Computed values

formula, symmetry, case, functional, mean density of states in a window of roughly ±0.2 eV centred on E_F [states/eV per atom], mean magnitude of the group velocity on the Fermi surface [10⁵ m/s]
tetragonal copper monoxide (CuO), "P4₂/mmc, No. 131", pressure: 2 GPa, vdW-DF-cx, 0.566, 2.918